First-principles data

## TaNbTiN3 in Amm2
PET-OMAD-S (machine-learned potential) results
bulk modulus: 286 GPa

## HgZn3S3Te in P3m1
PET-MAD-S 1.6 (machine-learned potential) results
bulk modulus: 61 GPa

## Cu2MnSnTeSe3 in Cm
SevenNet-0 (machine-learned potential) results
bulk modulus: 48 GPa

## Hf3ZrBi2P2 in P3m1
PET-OMAD-S (machine-learned potential) results
bulk modulus: 116 GPa

## BaO3 in Aea2
PBEsol results
bulk modulus: 54 GPa

## Sr3Se2Te in P-3m1
PET-OMat-S+D3(BJ) (machine-learned potential) results
bulk modulus: 42 GPa

## HfNb in Cmmm
PBEsol results
bulk modulus: 142 GPa

## Mo6IrCu in P4/mmm
PBEsol results
bulk modulus: 273 GPa

## Li2Ga2SeSTe2 in P1
PBEsol results
bulk modulus: 35 GPa

## La2GaAl in R3m
HSE06+D3(BJ) results
bulk modulus: 42 GPa

## Mg2Zn2CdO5 in Cm
MACE-MPA-0 (machine-learned potential) results
bulk modulus: 109 GPa

## Mn2NiAl3 in P4/mmm
r2SCAN results
remark: doubtful
bulk modulus: 122 GPa

## Ba2CaB2Se6 in C2/m
SevenNet-l3i5+D3(BJ) (machine-learned potential) results
bulk modulus: 32 GPa

## Sr3Zn2P4 in C2/m
PBEsol results
bulk modulus: 59 GPa

## TaRuPtNi in Pmmm
PBEsol results
bulk modulus: 284 GPa

## NiSc in Pm-3m
r2SCAN results
bulk modulus: 117 GPa

## MgHgS2 in P3m1
SevenNet-0 (machine-learned potential) results
bulk modulus: 50 GPa

## Ag4Pd4Ge in I4/mmm
MACE-MPA-0 (machine-learned potential) results
bulk modulus: 107 GPa

## Na2NiZnO4 in P2/m
PBEsol results
bulk modulus: 120 GPa

## RuPtCoNi5 in P4/mmm
PBEsol results
bulk modulus: 244 GPa

## SrMgAu2Ga2 in P-3m1
PBEsol results
bulk modulus: 70 GPa

## Pt3Ni2In in P4/mmm
PET-OMat-S (machine-learned potential) results
bulk modulus: 186 GPa

## Ag4Si in Cmmm
PET-MAD-S 1.6 (machine-learned potential) results
bulk modulus: 85 GPa

## Zr2InAl in P4/mmm
HSE06 results
bulk modulus: 105 GPa